1. triply charged cation [Mo(NH2OH)(H2O)5]³⁺ in water, octahedral, quartet, ligand bound by 1 O on N, protonated at amine N; ligand, in any protonation state: hydroxylamine: ωB97M-V/SMD//B3LYP-D4 with no outer waters Wiberg bond order from Mo to the ligand's O on N 0.57, lowest Wiberg bond order from Mo to water 0.32, highest Wiberg bond order from Mo to water 0.36